{"formula": "RuB2 on BeTe(001)", "xc": "r2SCAN", "interface energy [J/m²]": 1.73}
{"formula": "ScGa2/AlN(10-10) Schottky junction", "xc": "r2SCAN", "interface energy [J/m²]": 1.46}